Computed values

crystal; case; method; remark; Bader charge of the reacting Sn atom at the transition state [e]; Bader charge of the reacting O atom at the transition state [e]; Bader charge of the reacting H atom at the transition state [e]; Bader charge of the reacting N atom at the transition state [e]
clean SnO2(110) (rutile); ligand transfer O* + Hacnac → O-H* + acnac* (acnac = 4-iminopent-2-en-2-olate), which hands acnac to a top Sn atom (originally bonded to 5 O), simulation cell with a 1.29 nm² cross-section parallel to the surface; r2SCAN+rVV10; sensitive to the slab's thickness; 2.54; -1.26; 0.56; -1.32